DFT results

- orthorhombic Ti₅Ru₆Al (#71): MACE-MPA-0 (machine-learned potential) average volume per atom 14.4 Å³/atom
- rhombohedral TiTa₅Ge₃ (#146), +1.6% biaxial strain parallel to (0001): r2SCAN meta-GGA near-Fermi-level density of states (DOS, window half-width ≈ 0.2 eV) 0.441 states/eV per atom, ΔE vs. the undeformed cell 4.322 meV per atom, average in-plane normal stress (+ tensile, − compressive) 2.331 GPa